First-principles data

* BCaNi3 in P4mm, tetragonal, on the lattice of CaPt3B: r2SCAN (remark: doubtful: a control may not isolate what it is meant to, or may not be quite as described) average first-shell bond length around the Ni site 2.043 Å